DFT results

[r2SCAN+rVV10] monoclinic Mn1 P1 S3 (space group #12), at a temperature of 600 K: frequency below which heat is carried (50%) = 47 cm-1, frequency below which heat is carried (90%) = 104 cm-1
[r2SCAN+rVV10] SrAs3 (space group C2/m): rms displacement along one axis at 298 K (Sr) = 0.108 Å, rms displacement along one axis at 298 K (As) = 0.101 Å
[HSE06] hexagonal Fe1 H2 K1 O6 P2 (space group #186): electronic permittivity = 2.82, refractive index = 1.68, birefringence = 0.146, reflectance below the gap = 0.064, electronic polarisability = 13.6 Å³ per formula unit
[r²SCAN] trigonal Al1 F9 In2 (space group #150): electron Frohlich coupling = 4.25, electron polaron binding = 210 meV, electron polaron mass = 1.5 m_e, mean longitudinal polar phonon = 46 meV
[r2SCAN + spin-orbit coupling] hexagonal Ba1 O9 Si4 (space group #188), holes: Seebeck coefficient at 600 K (doping 1e+18 per cm³) = 762 μV/K, Seebeck coefficient at 600 K (doping 1e+19 per cm³) = 564 μV/K, Seebeck coefficient at 600 K (doping 1e+20 per cm³) = 366 μV/K, Seebeck coefficient at 600 K (doping 1e+21 per cm³) = 175 μV/K
[r2SCAN + spin-orbit coupling] parakeldyshite (Na2ZrSi2O7), holes: Seebeck coefficient at 600 K (doping 1e+18 per cm³) = 748 μV/K, Seebeck coefficient at 600 K (doping 1e+19 per cm³) = 550 μV/K, Seebeck coefficient at 600 K (doping 1e+20 per cm³) = 352 μV/K, Seebeck coefficient at 600 K (doping 1e+21 per cm³) = 158 μV/K
[r²SCAN] rhombohedral Ba2 Cu1 F1 O2 (space group #166): static permittivity = 11.3
[r2SCAN + spin-orbit coupling] cubic HfV2O7 (space group #205), n-type carriers: Seebeck coefficient at 900 K (doping 1e+18 per cm³) = -729 μV/K, Seebeck coefficient at 900 K (doping 1e+19 per cm³) = -531 μV/K, Seebeck coefficient at 900 K (doping 1e+20 per cm³) = -334 μV/K, Seebeck coefficient at 900 K (doping 1e+21 per cm³) = -147 μV/K